First-principles data

Crystal & Method & Remark & Migration barrier of the pair of substitutional Cl and a vacancy on Cu sites (along [001]) [eV] & Migration barrier of the pair of substitutional Cl and a vacancy on Cu sites (along [1-20]) [eV] & Migration barrier of the Cl interstitial or interstitialcy (along [001]) [eV] \\
\hline
Cl diffusion along the Σ5 (210)[001] symmetric tilt grain boundary in fcc Cu & DFT (r2SCAN) & this method missed its lab check & 1.00 & 1.34 & 0.79 \\